Al3Pt2 [P-3m1], freestanding nanowire (growth direction [0001], diameter 0.81 nm), Al10Pt7 per period, 17 atoms in total
functional: RPBE on rescaled r2SCAN geometries
density of states at the Fermi level: 0.518 states/(eV atom)

4H-SiC [P63mc], vacancy of Si next to interstitial H, on the hexagonal site of Si, net spin 2 μB at charge -1 and 1 μB at charge -2, in a metastable form at charge -2
functional: DD-r2SCAN
remark: the spin is unsure; such values missed their lab check
Franck–Condon relaxation energy in charge state -1 after a vertical transition from charge state -2: 0.35 eV
Huang–Rhys factor in charge state -1, starting from the geometry of charge state -2: 6.1
ħΩ (charge -1, -1/-2 configuration coordinate): 49 meV
Franck–Condon relaxation energy in charge state -2 after a vertical transition from charge state -1: 0.41 eV
Huang–Rhys factor in charge state -2, starting from the geometry of charge state -1: 5.9
ħΩ (charge -2, -1/-2 configuration coordinate): 62 meV

Sb substituting for Si at the coincidence interface of tetragonal MoSi2(110) with Ti(0001), one solute atom per 0.71 nm², with Ti strained 2.8% and 2.5% to fit a 4:9 surface-cell match at 0.1° rotation
functional: RPBE
remark: not checked against measurements; an idealized interface, with no sites tried inside the Ti; a lower structure may exist; a lower, rearranged form isn't counted
E_seg at the most stable segregation site, relative to a substitutional site in bulk MoSi2 (negative if bound): -0.85 eV

Pd at the Σ7(111) twist GB in fcc Cu, solute on the roomiest Cu site, 1.16 nm² of boundary per solute atom
functional: r²SCAN
remark: this method missed its lab check
segregation energy ΔE_seg from a bulk Cu substitutional site (negative if bound): -0.02 eV

solid-phase Be4(NO3)6O, crystallizing as discrete molecules in P3, with Z = 3 for the primitive cell
functional: rev-vdW-DF2
mean Be–O bond distance: 1.639 Å
shortest O···N contact between neighbouring molecules: 2.94 Å
shortest intermolecular O···O distance: 2.87 Å
shortest intermolecular N···N distance: 3.60 Å
shortest O···Be contact between neighbouring molecules: 3.17 Å

Cl-for-Co substitution at the B20 CoSi(001)‖Ru(0001) coincidence interface, most stable site, one solute atom per 0.96 nm², matched at 5:15 surface cells, rotated by 11.6°, Ru strained by 2.5% and -1.4%
functional: r²SCAN
remark: an idealized interface, with no sites tried inside the Ru; r2SCAN probably overstates its magnetism; may not be fully relaxed; the host has moments that may be an artifact; the interface was relaxed in a higher electronic state
distance between the chlorine solute and its closest silicon neighbor: 2.12 Å
distance between the chlorine solute and its closest cobalt neighbor: 2.17 Å
distance between the chlorine solute and its closest ruthenium neighbor: 2.23 Å
Bader charge of the Cl solute: -0.80 e
V_Voronoi of the Cl solute: 13.7 Å3

the reaction HCOOH* → HCOO* + H* on Ir(211) precovered with 1.6 (MeCp) per nm², 1.82 nm² cell
functional: harmonic transition-state theory on r2SCAN+rVV10//rev-vdW-DF2
remark: the same calculation in rev-vdW-DF2 missed its lab check on clean surfaces' barriers; any barrier to entering the layer is left out
log₁₀ of the reaction probability per gas-surface collision at 300 °C, without blocking by the layer: 0.0

ZB InP, H(i)-B(In) associate, charge +1, C3v symmetry, local vibrational mode: the 6th highest of 10, mostly of atoms other than the defect's H and B, in a phonon gap
functional: r²SCAN
mode KE fraction on one P at 1.97 Å from defect B (max. of 3 values): 0.28
mode KE fraction on one P at 1.97 Å from defect B (2nd highest of 3 values): 0.28
squared amplitude of the normalised mass-weighted eigenvector on a P atom 1.97 Å from the defect B, 3rd largest of 3 such values: 0.28

otherwise H-terminated Ge(001)-(2×1), reaction SnCl4(g) → SnCl3* + Cl* (dissociative adsorption; SnCl3 goes to the Sn atom and Cl to the Ge atom) at neighbouring atoms of two dimers in one row (bare Ge and bare Sn), 2.56 nm² simulation cell
functional: r2SCAN+rVV10
remark: not checked against measurements
reaction energy from separated reactants to product: -2.55 eV

Al2MgO4 spinel [Fd-3m], point defect Re(Al), under the most favourable growth conditions for the dopant, Δμ_Re = 0 eV and Δμ_Al = -4.72 eV relative to the elemental phases
functional: r2SCAN with HSE06 band edges
remark: not checked against measurements
charge-state +2 formation energy (E_F at the VB maximum): -3.91 eV
charge-state +1 formation energy (E_F at the VB maximum): -2.17 eV
charge-state 0 formation energy (E_F at the VB maximum): 2.47 eV
charge-state -1 formation energy (E_F at the VB maximum): 8.23 eV
charge-state -2 formation energy (E_F at the VB maximum): 15.08 eV
defect formation energy at mid-gap: 1.42 eV

Al2Pt [Fm-3m], Zr solute, element-rich limits at μ_i = μ_i(pure element) or where a vacancy formation energy reaches zero, other compounds neglected
functional: r²SCAN
remark: this method missed its lab check
equilibrium activation energy Q for diffusion via Al vacancies in the Pt-rich limit, measured from its lowest-energy site: 1.83 eV
equilibrium activation energy Q for diffusion via Al vacancies in the Al-rich limit, measured from its lowest-energy site: 3.28 eV

heavily doped GaSb (F-43m) with 1.56% substitution of Ga by Si ([Si] = 2.7×10²⁰ cm⁻³), regular array of uncharged dopant atoms, r2SCAN+rVV10-optimized cell of the undoped host, spin-orbit effects omitted
functional: r²SCAN
remark: not checked against measurements
number of conduction electrons per impurity atom: 1